{"formula": "butanal adsorbed on α-cristobalite SiO2(101) with 4.9 single silanols per nm²", "case": "intact molecule, surface coverage 0.61 nm^-2", "xc": "r2SCAN+rVV10", "remark": "at best metastable, as a reacted form is lower in r2SCAN+rVV10", "deformation energy of the surface [eV]": 0.24, "E_def(adsorbate) [eV]": 0.02, "interaction energy of the strained adsorbate and surface in the distortion/interaction analysis [eV]": -1.13, "dispersion component of the adsorption energy from the nonlocal correlation functional [eV]": -0.27}